Calculated properties

Calculations on gaseous Sn(dmae)2⁻ (doublet, rearranged, anion of: bis(2-dimethylaminoethoxo)tin) with ωB97X-D3(BJ) (remark: the ion is at best metastable) yield a Hirshfeld charge on Sn of -0.07 e and an integrated spin density on the Sn atom (Hirshfeld partitioning) of 0.87.